When the band of the rock of NH2 bonded to Al (mixed with the wag of NH2 bonded to Al; bend of NH bonded to Al and Hf; the lower in wavenumber of 2 such; one mode per cell) at the reacting site after the step N-H* + Hf(NMe2)4 → N-Hf(NMe2)3* + HNMe2 on AlN(10-10) with 1 ML NH2 atop surface Al and 1 ML H atop surface N (one per site) (0.9 nm² cell) is calculated with r²SCAN+rVV10 (remark: not checked against measurements; noisy force constants; the product may have lower forms; less sure, as it couples to atoms that were held), the IIR per cell (E ⊥ surface) is 0.3 km/mol. When OH on the α-cristobalite SiO2(101) facet with 4.9 Si–CH3 moieties per nm² (coverage 0.61 per nm², intact) is calculated with HSE06-D3//r²SCAN+rVV10 (remark: not checked against measurements; at best metastable, as a reacted form is lower in r2SCAN+rVV10), the Ead (negative values indicate attraction to the surface) is -0.28 eV. When the reaction [C2H3O2]* + Ru(chd)(CO)3 → [C2H3O2]Ru(chd)(CO)2* + CO (Ru(chd)(CO)3 = tricarbonyl(1,3-cyclohexadiene)ruthenium) at a full inhibitor layer of acetic acid (bound by AcOH → C2H3O2* + ½ H2; 7.6 per nm²), less one molecule per cell, on bare Ru(0001) (1.57 nm² cell) is calculated with r²SCAN+rVV10 (remark: not checked against measurements), the reaction energy to the adsorbed products, relative to the separated reactants is 1.44 eV and the ΔEr for non-interacting reactants going to non-interacting products is 1.60 eV. We ran rev-vdW-DF2//r²SCAN+rVV10 on the reaction Li* + F* + 2 CO(g) → Li vacancy + LiF(CO)2(g) at a top Li atom (originally bonded to 5 F) on LiF (100) (1.18 nm² cell) (remark: not checked against measurements) and found that its net reaction energy per atom removed is 3.09 eV. When V3Co [Pm-3n] (r2SCAN structure) is calculated with PBEsol + Boltzmann transport with a constant relaxation time (remark: the same calculation in r2SCAN missed its lab check on Hall coefficients for a constant mean free path), the low-field ordinary Hall constant at 295 K (positive if hole-like) is -0.185 ×10⁻¹⁰ m³/C. When an O atom (bonded to 2 Ga and 1 Zn; 3.84 Å from the defect) at an O vacancy (charge +2; the missing O was bonded to 4 Zn; nearest metals Zn at 2.2 Å, Zn at 2.6 Å, Zn at 3.0 Å, Ga at 3.1 Å and Zn at 3.2 Å) in Ga-Zn-O in the amorphous phase (Ga:Zn at. ratio 1:2) is calculated with HSE06 on r²SCAN geometries (remark: such values missed their lab check; a learned potential made the glass), the oxygen-17 quadrupolar coupling C_Q is 5.40 MHz. When the reaction O-H* + MoCl5 → O-MoCl4* + HCl on amorphous WO3 with 4.1 × 10¹⁴ OH/cm² (model of W native oxide) (1.46 nm² cell, gas at 10 Pa) is calculated with transition-state theory on r²SCAN+rVV10 (remark: this method missed its lab check on sticking probabilities; a lower path may exist; one patch of a glass that a learned potential made), the base-10 logarithm of the per-site net rate in s⁻¹ at 150 °C, assuming no competing reactions is -1.4, the base-10 logarithm of the per-site net rate in s⁻¹ at 250 °C, assuming no competing reactions is 0.6, the base-10 logarithm of the per-site net rate in s⁻¹ at 350 °C, assuming no competing reactions is 0.6 and the base-10 logarithm of the per-site net rate in s⁻¹ at 450 °C, assuming no competing reactions is 0.6. When 3R-Nb2CS2 (r2SCAN structure) is calculated with r²SCAN with spin–orbit coupling + Boltzmann transport with a constant mean free path (remark: the same calculation in r2SCAN missed its lab check; without dispersion, so weakly bound layers or chains may lie too far apart; the mean Hall coefficient's sign depends on the scattering that is assumed; so anisotropic that a polycrystal's value can lie far from the mean), the normal Hall coefficient at 295 K (low field along a, negative for n-type conduction) is 1.72 ×10⁻¹⁰ m³/C, the low-field ordinary Hall coefficient RH at 295 K for B ∥ c is -6.32 ×10⁻¹⁰ m³/C and the low-field ordinary Hall constant at 295 K, averaged over field directions (positive if hole-like) is -0.959 ×10⁻¹⁰ m³/C. We ran r²SCAN with half a core hole on an O atom (neighbours Zn at 1.91 Å (which has 4 O), Zn at 2.06 Å (5 O), Zn at 2.08 Å (4 O), In at 2.15 Å (5 O)) in In-Zn-O in the amorphous phase (In:Zn at. ratio 1:3) (defect-free, quenched sample 1, 1 eV broadening, energy scale calibrated to ZnO's measured peak) (remark: such values missed their lab check; a learned potential made the glass) and found that its E_onset (O K-edge, σ = 0.25 Mb) is 531.11 eV, its centroid energy of the O K-edge absorption spectrum between 528 and 548 eV is 538.75 eV, its energy of the 1st of 4 peaks in the oxygen K-edge X-ray absorption spectrum is 534.1 eV, its energy of the 2nd of 4 peaks in the O K-edge XANES is 535.6 eV, its O K-edge XANES peak position (peak 3 of 4) is 538.0 eV and its X-ray absorption peak energy Ep (O K edge, 4th of 4 peaks) is 540.8 eV. When gaseous AsH2Et (name: ethylarsine) is calculated with ωB97M-V//ωB97X-D3(BJ), the As 4p contribution to the orbital from which the electron is removed in vertical ionisation is 65 %, the C 2p contribution to the orbital from which the electron is removed in vertical ionisation is 14 %, the As 4s contribution to the orbital from which the electron is removed in vertical ionisation is 12 %, the H 1s contribution to the orbital from which the electron is removed in vertical ionisation is 8 % and the hole-orbital RMS radius (vertical ionisation) is 1.8 angstrom. When RuO4 adsorbed on a full inhibitor layer of pyrrole (bound by pyrrole → C4H4N* + ½ H2; 4.0 per nm²) on clean Cu(111) surface (1.48 nm² cell) is calculated with r²SCAN+rVV10 (remark: not checked against measurements), the molecular ΔE_ads (negative for binding) is -3.30 eV. We ran HSE06 on Bi(Mg) in B1 magnesium oxide and found that its Bi–O nearest-neighbour bond length for charge 0 is 2.32 angstrom, its bismuth displacement from the lattice site in the 0 charge state is 0.01 angstrom, its Bi–O nearest-neighbour bond length for charge -1 is 2.36 angstrom and its bismuth displacement from the lattice site in the -1 charge state is 0.01 angstrom. When a Si dangling bond (backed by three Si) near the interface of HfO2/SiO2 on Si(001) (model 2) (0.8 Å into the Si from interface 1, the upper (001) face of Si against SiO2) is calculated with HISS (remark: one site in one model; shallow levels aren't counted), the preferred charge state for a Fermi level at the Si valence-band edge is 1 e and the charge state of lowest formation energy at the Si conduction band minimum is -1 e. We ran rev-vdW-DF2 on splitting of chemisorbed CH3NCH2 into adsorbed CH3NCH and a hydrogen adatom on Si-terminated TaSi2(10-12) (remark: not checked against measurements) and found that its reaction energy relative to isolated adsorbed species, without coadsorbate interactions is 0.04 eV. We ran transition-state theory on optB88-vdW//r²SCAN+rVV10 on the reaction Hf(NO3)4 → Hf(NO3)3* + NO3* on amorphous Al2O3 with 7.2×10¹⁴ OH/cm² (1.11 nm² cell, gas at 10 Pa) (remark: r2SCAN+rVV10 missed its lab check on sticking probabilities; a lower path may exist; includes a surface proton's move; one patch of a glass that a learned potential made; other bonds change too; the slab has a lower form; with estimated vibrations) and found that its log k (base 10, k in s⁻¹) for the surface reaction from the adsorbed state at 250 °C is -3.9. We ran RPBE on the Σ25 (430)[001] symmetric tilt grain boundary in CsCl-type RuAl (remark: not checked against measurements; may depend on the cell's size) and found that its EGB is 1.325 J m-2. We ran B2GP-PLYP-D3(BJ)//ωB97X-D3(BJ) on the gas-phase ion-pair formation e⁻ + HfCl3(acac) → HfCl3⁺ + acac⁻ + e⁻ (acac: acetylacetonato) (remark: not checked against measurements) and found that its 0 K thermochemical threshold energy is 10.74 eV. We ran ωB97M-V/C-PCM//B3LYP-D4 on the aqueous reaction Si(OSiH3)2(OH)-NHSiH3 + H3O⁺ (acid hydrolysis of the Si-N bond, silicon oxynitride cluster model) (3 further explicit waters, etchant at 1 mol/L, associative path) (remark: this method missed its lab check) and found that its G(reactant complex) − G(separated reactants) at 25 °C is 26.6 kJ/mol, its activation free energy from the separated reactants to the first transition state (Si–O bond formation) at 25 °C is 43.8 kJ/mol, its Gibbs free energy change for forming the intermediate adduct from the separated reactants at 25 °C is 28.4 kJ/mol, its Gibbs free energy of TS2 (Si–N bond cleavage with H transfer) relative to the separated reactants at 25 °C is 43.3 kJ/mol and its Gibbs free energy of the product complex relative to the separated reactants at 25 °C is -34.1 kJ/mol. When gaseous Ta(NtBu)F3 (name: (tert-butylimido)trifluorotantalum) is calculated with r²SCAN-D4//ωB97X-D3(BJ) (remark: not checked against measurements), the first vertical ionization energy is 9.40 eV, the adiabatic ionization energy is 8.84 eV, the adiabatic electron affinity (AEA) is 0.64 eV and the VDE of the anion is 2.04 eV. When an isolated pair of neutral S and Y atoms (lowest electronic state found, positive if the Y end is positive) is calculated with scalar-relativistic r²SCAN, the electric dipole moment at an internuclear distance of 0.5 Å is 2.85 D, the electric dipole moment at an internuclear distance of 0.6 Å is 3.54 D, the electric dipole moment at an internuclear distance of 0.7 Å is 3.25 D, the electric dipole moment at an internuclear distance of 0.8 Å is 2.42 D, the electric dipole moment at an internuclear distance of 0.9 Å is 1.90 D and the electric dipole moment at an internuclear distance of 1 Å is 0.89 D. When defect complex of W_Ga and H near the interface of amorphous SiO2 on amorphous InGaZnO4 (2.7 Å into the amorphous InGaZnO4 from interface 1) is calculated with HISS (remark: one site in one model; one charge is only metastable; the glass itself may hold the carrier; the same calculation in HSE06 missed its lab check), the thermodynamic charge-state transition energy (+1/0) measured from the valence band top of amorphous InGaZnO4 is 4.09 eV. When the aqueous cleavage of the Ge-Ge bond of GeH(GeH3)2-GeH3 (a cluster model of germanium) by water (3 further explicit waters, in pure water, direct path with no adduct) is calculated with ωB97M-V/SMD//B3LYP-D4 (remark: this method missed its lab check), the reactant complex (RC) electronic energy relative to infinitely separated reactants is -25.6 kJ/mol, the electronic energy of the first intermediate relative to the separated reactants (with the bond broken and a new group on the center) is 124.8 kJ/mol, the ΔE(TS2, H transfer) relative to separated reactants is 127.1 kJ/mol, the electronic energy of the second intermediate (bond cleaved, new group on the central atom) relative to the separated reactants is 121.0 kJ/mol, the ΔE(TS3, H transfer) relative to isolated reactants is 122.3 kJ/mol and the electronic energy of the post-reaction complex with respect to the separated reactants is 3.3 kJ/mol. When the reaction GeF(OH)3⁺(g) → GeF(OH)2(g) + OH⁺(g) is calculated with ωB97M-V//ωB97X-D3(BJ) (remark: not checked against measurements), the 0 K dissociation energy is 5.98 eV. When Nb in place of one Mo atom in the top plane of the Mo(110) surface is calculated with rev-vdW-DF2 (remark: this method missed its lab check on pure metals), the Nb-for-Mo substitution energy vs. solid niobium and molybdenum is -0.54 eV and the E_segr from a like site at 4.4 Å depth to this site (negative if exothermic) is -0.14 eV.